Simulation summary

Calculations on a Te_O center in wurtzite ZnO (total magnetization (μB): 0 for q = +4, 1 for q = +3, metastable minimum for q = +3) with HISS + one-dimensional multiphonon theory with HSE06 coupling (remark: the same atoms are lower as another defect; a lower electronic state was found; one charge is never the lowest (negative U); an unsure charge correction; one vibration describes it poorly; other routes probably dominate; such values missed their lab check badly, and real capture can be far faster) yield a direct multiphonon capture cross-section at 300 K (electron capture at charge +4) of 8e-21 cm².
With HISS + one-dimensional multiphonon theory with HSE06 coupling, we obtain for the (Ti_Al–Hᵢ) defect complex in wurtzite AlN [P6₃mc, #186] (overall spin moment 0 μB when the defect charge is 0, 1 μB when it is -1) (remark: from an extrapolated curve; such values missed their lab check badly, and real capture can be far faster) a direct multiphonon capture cross-section at 300 K (electron capture at charge 0) of 1.2e-20 cm².
Calculations on the (v_Ga–Fᵢ) defect complex in wurtzite GaN [P6₃mc, #186] (overall spin moment 1 μB when the defect charge is -1, 0 μB when it is -2) with r²SCAN + one-dimensional multiphonon theory with HSE06 coupling (remark: the spin is unsure; such values missed their lab check badly, and real capture can be far faster) yield a direct multiphonon capture cross-section at 300 K (electron capture at charge -1) of 2.7e-18 cm².
Calculations on an Al_C center in 4H-SiC (hexagonal C site, spin moment 1 μB in charge state 0 and 0 μB in charge state -1, metastable in charge state -1) with r²SCAN + one-dimensional multiphonon theory with HSE06 coupling (remark: the same atoms are lower as another defect; other routes probably dominate; such values missed their lab check badly, and real capture can be far faster) yield a direct multiphonon capture cross-section at 300 K (electron capture at charge 0) of 5.9e-19 cm².